formula	system	functional	remark	result
gaseous SnMe3(dmae)	name: (2-dimethylaminoethoxo)trimethyltin	binary-encounter-Bethe (BEB) theory on Hartree-Fock orbitals with an ωB97M-V threshold	not checked against measurements	peak total electron-impact ionization cross section 26.5 Å²; electron energy at the peak of the ionization cross section 76 eV
gaseous Mo(SiH3)F5	name: pentafluoro(silyl)molybdenum	binary-encounter-Bethe (BEB) theory on Hartree-Fock orbitals with an ωB97M-V threshold	not checked against measurements; Hartree-Fock's electronic state may differ from DFT's	peak total electron-impact ionization cross section 11.6 Å²; electron energy at the peak of the ionization cross section 106 eV
gaseous SnMe2	name: dimethyltin	binary-encounter-Bethe (BEB) theory on Hartree-Fock orbitals with an ωB97M-V threshold	not checked against measurements	peak total electron-impact ionization cross section 10.8 Å²; electron energy at the peak of the ionization cross section 60 eV
gaseous VCl	name: vanadium monochloride	binary-encounter-Bethe (BEB) theory on Hartree-Fock orbitals with an ωB97M-V threshold	not checked against measurements; its ionization threshold is unsure; Hartree-Fock's electronic state may differ from DFT's	peak total electron-impact ionization cross section 7.43 Å²; electron energy at the peak of the ionization cross section 64 eV
gaseous TeF5	name: tellurium pentafluoride	binary-encounter-Bethe (BEB) theory on Hartree-Fock orbitals with an ωB97M-V threshold	not checked against measurements	peak total electron-impact ionization cross section 7.56 Å²; electron energy at the peak of the ionization cross section 122 eV
gaseous Ta(NtBu)(NEt2)	name: (tert-butylimido)(diethylamido)tantalum	binary-encounter-Bethe (BEB) theory on Hartree-Fock orbitals with an ωB97M-V threshold	not checked against measurements; Hartree-Fock's electronic state may differ from DFT's	peak total electron-impact ionization cross section 30.5 Å²; electron energy at the peak of the ionization cross section 73 eV
gaseous Sn(dmamp)	name: (1-dimethylamino-2-methyl-2-propoxo)tin	binary-encounter-Bethe (BEB) theory on Hartree-Fock orbitals with an ωB97M-V threshold	not checked against measurements	peak total electron-impact ionization cross section 23.2 Å²; electron energy at the peak of the ionization cross section 72 eV
gaseous IrCp(C2H4)2	name: (cyclopentadienyl)bis(ethylene)iridium	binary-encounter-Bethe (BEB) theory on Hartree-Fock orbitals with an ωB97M-V threshold	not checked against measurements; Hartree-Fock's electronic state may differ from DFT's	peak total electron-impact ionization cross section 27.4 Å²; electron energy at the peak of the ionization cross section 74 eV
gaseous NEt	name: ethylnitrene	binary-encounter-Bethe (BEB) theory on Hartree-Fock orbitals with an ωB97M-V threshold	-	peak total electron-impact ionization cross section 6.98 Å²
gaseous Sn(OMe)2	name: dimethoxotin	binary-encounter-Bethe (BEB) theory on Hartree-Fock orbitals with an ωB97M-V threshold	not checked against measurements	peak total electron-impact ionization cross section 12.4 Å²; electron energy at the peak of the ionization cross section 78 eV
gaseous InH3(NCMe)	name: (acetonitrile)trihydridoindium	binary-encounter-Bethe (BEB) theory on Hartree-Fock orbitals with an ωB97M-V threshold	not checked against measurements	peak total electron-impact ionization cross section 11.4 Å²; electron energy at the peak of the ionization cross section 74 eV
gaseous CuH(dmap)	name: (1-dimethylamino-2-propoxo)hydridocopper	binary-encounter-Bethe (BEB) theory on Hartree-Fock orbitals with an ωB97M-V threshold	not checked against measurements; Hartree-Fock's electronic state may differ from DFT's	peak total electron-impact ionization cross section 18.4 Å²; electron energy at the peak of the ionization cross section 86 eV